r2SCAN meta-GGA predicts that CuIn4 [I4/mmm] has an absorption of a small sphere in water (400 to 700 nm) of 6.5 μm²/μm³ and an absorption of a small sphere in water (700 to 1350 nm) of 2.0 μm²/μm³.
r2SCAN meta-GGA predicts that VCr3 [Cmcm] has an absorption of a small sphere in water (400 to 700 nm) of 7.2 μm²/μm³ and an absorption of a small sphere in water (700 to 1350 nm) of 4.7 μm²/μm³.
r2SCAN meta-GGA gives Ca4Ag2Sn [R-3m] an absorption of a small sphere in water (400 to 700 nm) of 34 μm²/μm³ and an absorption of a small sphere in water (700 to 1350 nm) of 6.0 μm²/μm³.
r2SCAN meta-GGA gives Cu5Sn2S7 [C2] an absorption of a small sphere in water (400 to 700 nm) of 11 μm²/μm³ and an absorption of a small sphere in water (700 to 1350 nm) of 5.3 μm²/μm³.
r2SCAN meta-GGA predicts that HfTaCAs [P63mc] has an absorption of a small sphere in water (400 to 700 nm) of 15 μm²/μm³ and an absorption of a small sphere in water (700 to 1350 nm) of 4.7 μm²/μm³.
r2SCAN meta-GGA gives LuPtSi [Pnma] an absorption of a small sphere in water (400 to 700 nm) of 17 μm²/μm³ and an absorption of a small sphere in water (700 to 1350 nm) of 7.7 μm²/μm³.
r2SCAN meta-GGA predicts that NiPdPtAl [Pmmm] has an absorption of a small sphere in water (400 to 700 nm) of 14 μm²/μm³ and an absorption of a small sphere in water (700 to 1350 nm) of 3.8 μm²/μm³.
r2SCAN meta-GGA predicts that HfZr4Co5 [P4/mmm] has an absorption of a small sphere in water (400 to 700 nm) of 11 μm²/μm³ and an absorption of a small sphere in water (700 to 1350 nm) of 7.6 μm²/μm³.
r2SCAN meta-GGA gives NbVNi [Imma] an absorption of a small sphere in water (400 to 700 nm) of 11 μm²/μm³ and an absorption of a small sphere in water (700 to 1350 nm) of 3.6 μm²/μm³.
r2SCAN meta-GGA gives HfPdCu2 [Pmmn] an absorption of a small sphere in water (400 to 700 nm) of 12 μm²/μm³ and an absorption of a small sphere in water (700 to 1350 nm) of 7.2 μm²/μm³.
r2SCAN meta-GGA gives CaLa3Rh [Pm-3m] an absorption of a small sphere in water (400 to 700 nm) of 26 μm²/μm³ and an absorption of a small sphere in water (700 to 1350 nm) of 7.3 μm²/μm³.
r2SCAN meta-GGA gives NbNi6Cu5 [P2/m] an absorption of a small sphere in water (400 to 700 nm) of 14 μm²/μm³ and an absorption of a small sphere in water (700 to 1350 nm) of 3.3 μm²/μm³.
r2SCAN meta-GGA gives Hf2AgIn [P4/mmm] an absorption of a small sphere in water (400 to 700 nm) of 19 μm²/μm³ and an absorption of a small sphere in water (700 to 1350 nm) of 5.2 μm²/μm³.
r2SCAN meta-GGA predicts that Mg2Pd6BP [P-1] has an absorption of a small sphere in water (400 to 700 nm) of 18 μm²/μm³ and an absorption of a small sphere in water (700 to 1350 nm) of 6.4 μm²/μm³.
r2SCAN meta-GGA predicts that BaPtCuGa5 [Imm2] has an absorption of a small sphere in water (400 to 700 nm) of 15 μm²/μm³ and an absorption of a small sphere in water (700 to 1350 nm) of 4.1 μm²/μm³.
r2SCAN meta-GGA predicts that Rb3Ag2F6 [I4/mmm] has an absorption of a small sphere in water (400 to 700 nm) of 2.5 μm²/μm³ and an absorption of a small sphere in water (700 to 1350 nm) of 21 μm²/μm³.